According to DFT (PBEsol), the band of the antisymmetric Hf-Cl stretch of Cl bonded to Hf (one mode per cell) at the reacting site after the step Ta-O-H* + HfCl4 → Ta-O-HfCl3* + HCl (earlier: TaCl5 binds at O-H and loses Cl as HCl, then H2O replaces the grafted group's Cl with OH, releasing HCl (four times)) on hydroxylated α-cristobalite SiO₂(101) (single silanols, 4.9 OH/nm²) (1.6 nm² surface cell) (remark: such values missed their lab check in r2SCAN+rVV10; the product may have lower forms; less sure, as it couples to atoms that were held) has a harmonic wavenumber of 321 cm-1.
According to DFT (PBEsol), the band of the bend of OH bonded to two Hf (the lower in wavenumber of 2 such; 3 modes per cell) at the reacting site before the step O-H* + O-MoO2Cl* → (O)2MoO2* + HCl (earlier: MoO2Cl2 binds at O-H and loses Cl as HCl) on hydroxylated monoclinic HfO2(001), with 7.6 bridging OH per nm² (1.1 nm² cell) (remark: such values missed their lab check in r2SCAN+rVV10) has a harmonic wavenumber (intensity-weighted mean) of 774 cm-1.